Computed values

With LDA, we obtain for ScIr2Pb (#225) a net magnetization of 0.10 μ_B/atom.
Calculations on SrIr2O6 (P-31m) (+3.6% shear strain between [11-20] and [1-100]) with HSE06 yield a net magnetization of 0.00 μ_B/atom.
With optB86b-vdW+SOC, we obtain for Hf4WCr (P4/mmm) a net magnetization of 0.26 μ_B/atom.
With r²SCAN, we obtain for GdLaN2 (#166) a net magnetization of 1.75 μ_B/atom.
With PBEsol+SOC, we obtain for Sr2Co3O5 (#71) a net magnetization of 0.70 μ_B/atom.
Calculations on HgMn3S2Te2 (Cm) with PBEsol yield a net magnetization of 0.00 μ_B/atom.
Calculations on ScZrCoZn (P4mm) (+4.5% shear strain between [001] and [100]) with HSE06 yield a net magnetization of 0.24 μ_B/atom.
With PBEsol+SOC, we obtain for W3Mn (#65) a net magnetization of 0.41 μ_B/atom.
Calculations on Nd2O3 (C2/m) with r²SCAN yield a net magnetization of 0.00 μ_B/atom.
Calculations on ZrVS4 (#8) with r²SCAN+D3(BJ)+SOC yield a net magnetization of 0.19 μ_B/atom.
With optB88-vdW, we obtain for PdFe8 (#139) a net magnetization of 2.30 μ_B/atom.
With DD-r²SCANH, we obtain for K2MnCl4Br2 (#139) (under biaxial strain of -1.2% in the (001) plane) a net magnetization of 0.33 μ_B/atom.
Calculations on Gd3GaC (#221) with HSE06 yield a net magnetization of 4.24 μ_B/atom.
With r²SCAN, we obtain for Hf3VN (Pm-3m) (on the lattice of Hf3TiN) (remark: doubtful) a net magnetization of 0.29 μ_B/atom.
Calculations on YMn2Si2 (#139) with PBEsol+SOC yield a net magnetization of 0.68 μ_B/atom.
With r²SCAN, we obtain for Zr2VIn3 (#166) a net magnetization of 0.28 μ_B/atom.